Calculated properties

Compound & Symmetry & Theory & Remark & Result & experiment \\
\hline
LaBeSi & P-6m2 & LDA & - & net magnetic moment μ 0.00 μB per atom & - \\
Cs3Bi & #225 & r2SCAN & - & crystal density 4.87 g/cm3; decomposition energy ΔEd (compound minus competing phases) -93 meV atom⁻¹ & density = 4.92 g/cm³ (β) \\
Sn3As4 & #166 & r²SCAN+rVV10 & - & crystal density 6.57 g/cm3; decomposition energy ΔEd (compound minus competing phases) 57 meV atom⁻¹; E_coh per atom 3.26 eV atom⁻¹; DOS at the Fermi level 0.24 per eV per atom & - \\
L12 LuPt3 & #221 & r2SCAN & - & bulk resistivity at room temperature 15.3 μΩ cm & - \\
(PCl4)(TeCl5) & P4/n & r²SCAN+D4 & - & crystal density 2.48 g/cm3; decomposition energy ΔEd (compound minus competing phases) 18 meV atom⁻¹ & - \\
SrMg3Tl & #129 & r2SCAN & - & planar-surface αs 32 %; negative of the ratio of the real to the imaginary part of the permittivity at 300 nm 2.34; optical reflectance for 300 nm light 76 %; visible light transmittance of a film 10 nm thick 19 % & - \\
Cs2LaAcO4 & #164 & r2SCAN & without LO-TO splitting & highest-frequency Γ mode without LO–TO splitting 416 cm-1 & - \\
Ag2GeWO6 & #148 & r2SCAN & - & crystal density 8.64 g/cm3; decomposition energy ΔEd (compound minus competing phases) 111 meV atom⁻¹; E_coh per atom 4.88 eV atom⁻¹ & - \\
Mg5Ga3 & #193 & r²SCAN, from the optical spectrum & - & plasma frequency of the Drude term 5.70 eV & - \\
KCaCeSbO6 & #146 & r²SCAN+rVV10 & - & formation energy from the elements -2.68 eV atom⁻¹ & - \\
β′-MgAg & - & r2SCAN & - & average interband ε2 from 800 to 2500 nm 10.3; volume-normalized absorption cross-section of a small spherical particle in water, averaged over λ = 700–1350 nm 3.1 μm² per μm³; volume-normalized absorption cross-section of a small spherical particle in water, averaged over λ = 400–700 nm 11.2 μm² per μm³ & - \\
Ba2CdO3 & #71 & r2SCAN & - & volume per atom 18.8 Å³ per atom & - \\